First-principles data

Calculations on Pb$_4$Se$_3$Te [Imm2, no. 44] with DFT (PBEsol) yield a lowest zone-center optical phonon frequency (negative if imaginary) of 16.69 cm-1. With r2SCAN meta-GGA, we obtain for L12 Ni$_3$Co [Pm-3m, no. 221] a mass density of 9.192 g/cm³, a mean distance to the closest neighbouring atom of 2.467 Å, a lattice parameter a of 3.489 Å and an average of the 12 shortest interatomic distances from the Co site of 2.467 Å. With HSE06 hybrid DFT, we obtain for CdMg$_2$Te$_3$ [Imm2, no. 44] a calculated bandgap of 2.72 eV. With HISS, we obtain for V5Ni [P2/m] (+1.5% biaxial strain in the (001) plane) an electronic density of states near the Fermi level (within about 0.2 eV) of 0.762 states/eV per atom.